formula & space group & system & method & remark & migration barrier along [0 0 1] [eV] \\
\hline
SiO$_{2}$ (silicon(IV) oxide) & P3$_{2}$21 & migration of the Hf interstitial, α-quartz, charge state +2 & HSE06 hybrid DFT & The lowest form's or the saddle's largest moves, in the smaller cell and then in HSE06, add up to over 0.8 Å, so HSE06's value is less sure; At the highest saddle the closed shell isn't the lowest electronic state & 1.46 \\